Relaxed structures from a DFT study of these cases:
- P on Si's site with added H near the interface of SiO2 on Si(001)
- P on Si's site near the interface of SiO2 on Si(001)

They can include metastable forms and reference structures, such as a clean host or a free molecule. Learned potentials proposed many of the starting structures, and made any amorphous part.

A periodic cell (H7O86PSi165), relaxed in HSE06:
259
Lattice="12.1738 0 0 0 12.1738 0 -0.3008 0.1299 29.8115" pbc="T T T"
O 0.981 8.325 0.038
O 5.981 6.071 0.133
Si 9.357 11.252 0.143
O 3.818 1.368 0.259
Si 2.472 8.957 0.426
O 10.403 10.083 0.507
Si 2.264 0.916 0.565
Si 7.112 10.561 0.649
Si 5.301 1.903 0.716
Si 4.497 5.55 0.661
Si 7.47 6.611 0.691
Si 11.742 7.676 0.663
Si 11.894 3.898 0.767
Si 9.552 3.272 0.929
O 9.863 0.288 1.069
Si 2.307 10.977 1.709
Si 3.51 7.331 1.84
Si 7.192 8.581 1.948
Si 10.896 9.424 1.944
Si 6.1 0.062 1.951
Si 1.098 2.418 1.972
Si 12.089 5.86 2.011
Si 4.814 3.723 2.08
Si 8.398 4.953 2.059
Si 9.64 1.388 2.258
Si 0.493 10.411 3.184
Si 4.152 11.551 3.166
Si 2.903 3.131 3.325
Si 1.751 6.63 3.276
Si 5.309 7.999 3.253
Si 9.021 9.079 3.347
Si 6.622 4.272 3.429
Si 10.227 5.541 3.404
Si 7.778 0.677 3.463
Si 11.563 1.771 3.474
Si 3.509 1.208 4.575
Si 1.088 8.534 4.552
Si 4.713 9.788 4.639
Si 10.839 3.662 4.709
Si 2.329 4.901 4.735
Si 5.953 6.163 4.652
Si 8.406 10.943 4.684
Si 12.085 12.093 4.744
Si 7.16 2.466 4.809
Si 9.608 7.322 4.772
Si 1.737 0.597 6.029
Si 5.284 1.818 6.038
Si 4.16 5.513 6.048
Si 11.476 7.949 6.02
Si 2.886 9.14 5.978
Si 6.549 10.354 6.016
Si 9.02 3.053 6.09
Si 0.478 4.291 6.059
Si 7.752 6.717 6.068
Si 10.215 11.539 6.063
Si 9.604 1.206 7.412
Si 1.079 2.435 7.379
Si 4.713 3.658 7.391
Si 8.367 4.881 7.417
Si 12.038 6.117 7.397
Si 3.505 7.333 7.381
Si 7.136 8.54 7.406
Si 10.814 9.722 7.415
Si 2.303 10.946 7.382
Si 5.93 12.171 7.388
Si 2.888 3.058 8.747
Si 1.688 6.703 8.748
Si 0.464 10.36 8.738
Si 7.754 0.612 8.751
Si 11.421 1.84 8.752
Si 6.534 4.25 8.759
Si 10.198 5.506 8.751
Si 5.319 7.922 8.765
Si 8.964 9.123 8.762
Si 4.112 11.548 8.751
Si 3.484 1.216 10.087
Si 7.145 2.436 10.12
Si 10.805 3.678 10.113
Si 2.28 4.873 10.116
Si 5.903 6.072 10.119
Si 9.53 7.287 10.125
Si 1.047 8.524 10.084
Si 4.702 9.736 10.124
Si 8.351 10.956 10.109
Si 12.004 12.176 10.087
Si 1.649 0.593 11.43
Si 11.376 7.919 11.415
Si 10.176 11.59 11.45
Si 5.3 1.825 11.455
Si 8.961 3.094 11.473
Si 0.47 4.252 11.48
Si 4.088 5.473 11.501
Si 7.707 6.66 11.509
Si 2.863 9.1 11.451
Si 6.519 10.359 11.476
Si 9.591 1.271 12.792
Si 1.069 2.388 12.827
Si 4.705 3.633 12.846
Si 12.006 6.113 12.77
Si 7.069 8.508 12.817
Si 10.761 9.735 12.766
Si 2.251 10.93 12.762
Si 5.922 12.203 12.826
Si 8.307 4.852 12.93
Si 3.453 7.302 12.856
Si 7.752 0.748 14.148
Si 8.902 9.168 14.095
Si 0.437 10.279 14.101
Si 4.061 11.545 14.117
Si 11.391 1.85 14.191
Si 2.9 2.965 14.193
Si 10.223 5.513 14.159
Si 1.617 6.651 14.191
Si 5.245 7.941 14.223
Si 6.43 4.214 14.322
P 1.659 4.583 15.159
Si 9.563 7.371 15.436
Si 8.317 11.052 15.384
Si 11.977 12.111 15.429
Si 10.666 3.659 15.54
Si 3.495 1.099 15.599
Si 5.758 6.112 15.591
Si 1.009 8.498 15.584
Si 4.671 9.788 15.571
Si 7.011 2.359 15.752
H 11.641 3.883 16.629
Si 7.778 6.573 16.689
Si 6.408 10.909 16.72
Si 10.201 11.352 16.733
Si 1.684 0.162 16.787
Si 11.169 8.38 16.835
Si 8.718 3.537 16.87
Si 2.749 9.406 16.898
Si 5.454 0.979 16.959
O 8.176 5.063 17.174
Si 2.137 4.867 17.314
O 10.645 9.861 17.255
O 2.195 10.879 17.36
Si 4.384 5.65 17.475
O 1.003 5.954 17.738
H 9.947 12.214 17.915
O 7.675 7.603 17.951
O 1.242 1.02 18.098
O 6.972 10.215 18.111
O 1.807 3.572 18.241
H 5.157 4.628 18.239
O 11.366 7.681 18.288
O 3.075 8.534 18.26
O 9.179 3.098 18.387
O 10.743 5.207 18.704
Si 11.958 6.266 18.762
Si 4.208 7.521 18.856
Si 7.057 8.782 18.857
Si 1.806 2.18 19.06
Si 4.771 1.153 19.247
O 5.532 8.386 19.194
O 3.343 1.906 19.446
Si 9.777 4.156 19.469
O 4.584 11.829 19.877
O 5.835 1.985 20.133
O 0.406 6.33 20.227
O 7.961 8.912 20.184
O 8.6 4.91 20.282
O 3.788 6.918 20.333
O 0.859 2.183 20.37
O 10.692 3.367 20.504
H 2.269 11.073 20.633
O 6.189 5.83 20.757
O 8.19 1.451 21.084
Si 3.62 11.347 21.118
O 10.785 0.86 21.174
Si 11.626 2.255 21.162
O 8.918 11.142 21.175
H 2.461 7.982 21.253
Si 7.443 5.024 21.393
Si 6.742 2.033 21.467
Si 4.864 6.43 21.471
Si 8.211 9.743 21.548
Si 9.298 0.443 21.678
Si 0.539 6.996 21.681
O 1.649 8.157 21.739
O 4.218 10.017 21.814
O 6.933 3.574 21.895
O 11.304 7.652 22.084
O 3.58 0.358 22.221
O 4.178 5.259 22.334
O 6.782 9.937 22.272
O 5.287 7.704 22.354
O 9.178 9.006 22.587
O 6.046 1.2 22.684
O 11.882 2.726 22.688
O 0.866 5.747 22.652
O 7.897 5.847 22.713
Si 5.362 9.284 22.671
Si 4.512 1.186 23.237
O 4.018 2.716 23.186
O 9.167 0.556 23.287
O 10.043 4.577 23.25
Si 10.4 8.231 23.27
Si 3.991 4.261 23.59
Si 11.112 3.536 23.857
Si 9.005 5.644 23.874
Si 1.177 5.348 24.171
O 9.775 7.03 24.163
O 11.307 9.153 24.248
O 2.557 4.544 24.251
O 5.146 9.474 24.27
O 11.416 0.23 24.467
Si 9.978 0.943 24.617
O 4.37 0.509 24.715
O 0.022 4.355 24.73
O 5.129 4.548 24.708
O 10.251 2.524 24.771
O 1.256 6.692 25.043
O 1.82 12.004 24.972
O 4.851 7.089 25.196
O 8.38 5.108 25.259
Si 5.523 8.521 25.528
Si 0.338 12.146 25.608
O 7.145 8.478 25.686
Si 3.202 0.128 25.777
O 9.184 0.46 25.918
Si 4.992 5.642 25.892
Si 11.254 9.38 25.858
O 9.675 9.428 26.176
O -0.137 10.742 26.295
Si 1.206 7.388 26.492
O 2.342 8.538 26.538
O 0.409 1.302 26.566
O -0.224 8.137 26.642
Si 8.153 9.28 26.674
O 3.411 11.022 26.741
O 2.994 1.401 26.766
Si 7.779 5.094 26.753
O 3.721 5.235 26.778
O 6.315 5.768 26.792
O 7.541 10.774 26.81
O 4.891 8.991 26.947
O 7.483 3.584 27.223
Si 8.35 12.123 27.183
Si 3.391 9.505 27.294
Si 1.627 1.923 27.473
O 1.795 3.545 27.627
O 1.444 6.211 27.596
O 7.319 1.062 27.71
O 8.767 5.912 27.747
Si 2.521 5.001 27.82
O 8.217 8.511 28.091
Si 7.301 2.516 28.411
O 9.343 11.763 28.404
Si 8.762 7.158 28.814
O 1.306 1.216 28.896
O 3.036 9.421 28.875
H -0.18 4.258 29.168
H 6.028 10.484 29.216
O 5.907 2.561 29.251
O 3.19 5.15 29.286
O 8.561 2.785 29.377
O 10.287 7.407 29.354

A periodic cell (H6O86Si166), relaxed in r2SCAN:
258
Lattice="12.1738 0 0 0 12.1738 0 -0.3008 0.1299 29.8115" pbc="T T T"
O 5.953 6.053 0.085
Si 9.316 11.236 0.107
O 3.781 1.378 0.197
Si 2.448 8.95 0.386
O 10.357 10.05 0.446
Si 2.228 0.915 0.514
Si 4.471 5.537 0.632
Si 11.718 7.667 0.612
Si 7.069 10.552 0.603
Si 5.263 1.91 0.672
Si 11.864 3.89 0.705
Si 7.443 6.592 0.653
Si 9.521 3.251 0.872
O 9.851 0.253 1.049
Si 2.274 10.975 1.66
Si 3.481 7.324 1.8
Si 6.066 0.063 1.902
Si 1.065 2.415 1.925
Si 7.161 8.569 1.901
Si 10.863 9.413 1.895
Si 8.367 4.929 2.015
Si 12.059 5.849 1.96
Si 4.784 3.716 2.055
Si 9.613 1.377 2.218
Si 0.455 10.411 3.136
Si 4.118 11.551 3.122
Si 1.718 6.625 3.232
Si 5.281 7.991 3.213
Si 2.866 3.126 3.289
Si 8.991 9.072 3.304
Si 7.745 0.672 3.42
Si 11.531 1.773 3.439
Si 6.594 4.26 3.399
Si 10.195 5.53 3.36
Si 3.477 1.205 4.539
Si 1.053 8.532 4.507
Si 5.924 6.156 4.616
Si 4.683 9.784 4.594
Si 8.376 10.936 4.644
Si 10.807 3.66 4.682
Si 2.295 4.899 4.698
Si 9.575 7.312 4.73
Si 12.053 12.092 4.706
Si 7.13 2.455 4.779
Si 2.856 9.137 5.935
Si 1.707 0.595 5.993
Si 5.251 1.809 6.01
Si 0.447 4.292 6.029
Si 4.128 5.508 6.012
Si 7.719 6.711 6.035
Si 11.444 7.943 5.979
Si 6.517 10.346 5.977
Si 10.181 11.538 6.029
Si 8.985 3.049 6.065
Si 1.052 2.435 7.347
Si 3.473 7.331 7.344
Si 2.28 10.945 7.343
Si 9.567 1.202 7.391
Si 4.681 3.654 7.36
Si 8.329 4.878 7.394
Si 12.009 6.119 7.37
Si 7.096 8.533 7.374
Si 10.784 9.716 7.376
Si 5.899 12.156 7.36
Si 7.711 0.611 8.736
Si 11.395 1.837 8.719
Si 2.861 3.054 8.721
Si 6.492 4.25 8.742
Si 10.165 5.511 8.721
Si 1.665 6.702 8.723
Si 5.278 7.916 8.743
Si 8.928 9.123 8.721
Si 0.444 10.352 8.691
Si 4.086 11.529 8.73
Si 11.985 12.164 10.04
Si 3.472 1.209 10.053
Si 7.091 2.438 10.112
Si 10.776 3.679 10.076
Si 2.261 4.871 10.096
Si 5.854 6.07 10.109
Si 9.495 7.297 10.093
Si 1.039 8.533 10.054
Si 4.663 9.717 10.124
Si 8.317 10.947 10.081
Si 1.644 0.553 11.374
Si 8.929 3.096 11.434
Si 0.442 4.252 11.444
Si 11.352 7.951 11.358
Si 10.157 11.584 11.401
Si 5.245 1.838 11.473
Si 4.048 5.463 11.523
Si 7.666 6.674 11.478
Si 2.834 9.067 11.479
Si 6.489 10.352 11.46
Si 9.563 1.262 12.734
Si 1.047 2.343 12.738
Si 11.961 6.145 12.697
Si 10.746 9.749 12.74
Si 7.023 8.503 12.815
Si 2.238 10.925 12.764
Si 5.891 12.198 12.81
Si 4.612 3.627 12.908
Si 8.248 4.853 12.879
Si 3.377 7.252 12.92
Si 7.75 0.736 14.098
Si 11.38 1.837 14.095
Si 10.174 5.543 14.054
Si 8.884 9.173 14.061
Si 0.409 10.307 14.1
Si 4.058 11.527 14.129
Si 2.765 2.921 14.24
Si 6.423 4.203 14.321
Si 1.484 6.621 14.255
Si 5.214 7.915 14.258
Si 1.34 4.474 15.339
Si 8.324 11.057 15.35
Si 11.074 3.804 15.361
Si 9.582 7.396 15.398
Si 11.996 12.159 15.418
Si 3.549 1.099 15.609
Si 5.789 6.086 15.623
Si 0.984 8.539 15.591
Si 4.673 9.787 15.604
Si 7.217 2.402 15.715
Si 7.845 6.561 16.678
Si 6.446 10.904 16.727
Si 10.198 11.397 16.707
Si 1.71 0.209 16.801
Si 9.073 3.598 16.817
Si 11.157 8.424 16.843
Si 5.578 1.03 16.949
Si 2.731 9.437 16.924
O 8.394 5.07 17.095
O 10.613 9.904 17.255
O 2.168 10.912 17.404
Si 2.08 4.855 17.467
Si 4.363 5.622 17.477
H 9.912 0.095 17.877
O 1.071 6.082 17.85
O 7.722 7.544 17.981
O 1.227 1.138 18.057
O 7.037 10.179 18.096
O 9.391 3.109 18.35
H 5.148 4.627 18.268
O 11.328 7.736 18.309
O 3.061 8.556 18.285
O 1.769 3.689 18.574
O 10.833 5.246 18.776
Si -0.182 6.368 18.83
Si 4.197 7.517 18.842
Si 7.083 8.745 18.853
Si 1.815 2.179 19.146
Si 4.833 1.164 19.225
O 5.541 8.371 19.151
O 3.364 1.839 19.414
Si 9.884 4.155 19.502
O 4.7 11.826 19.856
O 5.83 2.05 20.144
O 7.955 8.87 20.205
O 8.634 4.85 20.263
O 0.451 6.482 20.282
O 3.799 6.912 20.325
O 0.909 2.041 20.48
O 10.791 3.368 20.548
H 2.337 11.103 20.5
O 6.21 5.807 20.733
O 8.189 1.455 21.047
Si 3.67 11.341 21.047
O 10.775 0.838 21.195
Si 11.658 2.206 21.224
O 8.905 11.13 21.152
Si 7.476 5.018 21.377
Si 4.883 6.414 21.45
H 2.481 8.053 21.398
Si 6.753 2.052 21.47
Si 8.196 9.738 21.552
Si 9.276 0.432 21.664
O 4.202 9.979 21.745
Si 0.551 7.033 21.778
O 6.971 3.583 21.934
O 1.71 8.136 21.969
O 11.307 7.705 22.127
O 3.604 0.335 22.169
O 4.19 5.251 22.324
O 5.323 7.692 22.326
O 6.759 9.966 22.255
O 9.145 9.02 22.627
Si 5.348 9.278 22.634
O 6.055 1.202 22.677
O 0.779 5.711 22.685
O 7.946 5.885 22.666
O 11.886 2.676 22.756
O 3.998 2.704 23.148
Si 4.508 1.175 23.203
O 9.111 0.552 23.271
O 10.061 4.577 23.261
Si 10.382 8.26 23.307
Si 3.977 4.248 23.574
Si 11.097 3.513 23.897
Si 9.014 5.654 23.862
O 2.54 4.535 24.233
Si 1.143 5.32 24.198
O 9.781 7.037 24.195
O 5.105 9.473 24.231
O 11.287 9.191 24.278
O 11.363 0.207 24.451
Si 9.925 0.928 24.604
O 4.345 0.496 24.678
O 5.107 4.519 24.708
O 10.196 2.51 24.785
O 0.009 4.315 24.788
O 1.782 11.996 24.945
O 1.213 6.674 25.057
O 4.829 7.075 25.138
O 8.334 5.106 25.217
Si 5.497 8.51 25.48
O 7.124 8.465 25.631
Si 0.301 12.153 25.587
Si 3.172 0.123 25.741
O 9.119 0.433 25.892
Si 4.963 5.642 25.869
Si 11.226 9.404 25.889
O 9.64 9.447 26.191
O -0.165 10.768 26.326
O 0.371 1.334 26.511
Si 1.171 7.396 26.498
O 2.314 8.542 26.504
Si 8.106 9.268 26.65
O 2.963 1.406 26.723
Si 7.744 5.089 26.717
O -0.256 8.152 26.662
O 3.397 11.021 26.709
O 3.679 5.27 26.753
O 6.284 5.777 26.777
O 7.47 10.754 26.791
O 4.871 8.973 26.907
O 7.445 3.573 27.174
Si 8.281 12.106 27.157
Si 3.375 9.5 27.258
Si 1.595 1.935 27.427
O 1.763 3.556 27.584
O 1.41 6.228 27.615
O 7.243 1.047 27.675
O 8.748 5.895 27.708
Si 2.486 5.009 27.802
O 8.156 8.488 28.063
Si 7.254 2.507 28.365
O 9.292 11.764 28.37
O 1.264 1.214 28.844
Si 8.732 7.141 28.779
O 3.026 9.414 28.841
H -0.205 4.253 29.107
O 5.862 2.588 29.209
H 5.989 10.476 29.165
O 8.529 2.747 29.325
O 3.163 5.117 29.267
O 10.265 7.404 29.297
O 0.655 8.451 29.792
